Formula & Space group & Method & Shear modulus μ [GPa] & Young's modulus (Y) [GPa] \\
\hline
Zr7N8 & P-1 & DFT (r2SCAN) & 154 & 378 \\
CrIr5 & Cmmm & DFT (r2SCAN) & 221 & 541 \\
Ag8Cu8Hg8Ge7VS32 & I-4 & DFT (r2SCAN) & 21 & 57 \\
Sc2TeS2 & Immm & DFT (r2SCAN) & 33 & 83 \\
CoRu3In & Cm & DFT (r2SCAN) & 58 & 158 \\
M-TbTaO4 & - & DFT (r2SCAN) & 78 & 202 \\
V15WP64 & C2 & DFT (r2SCAN) & 66 & 158 \\
β′-MoO3 & - & r²SCAN+U & 42 & 89 \\
Gd2ZrO5 & Pnma & DFT (r2SCAN) & 62 & 159 \\
Ba2Nd2Cu2Ti2O11 & P4/mmm & DFT (r2SCAN) & 84 & 211 \\
FeRh4 & I4/m & DFT (r2SCAN) & 123 & 318 \\
GeSiTe3 & P21/c & r²SCAN+rVV10 & 8 & 19 \\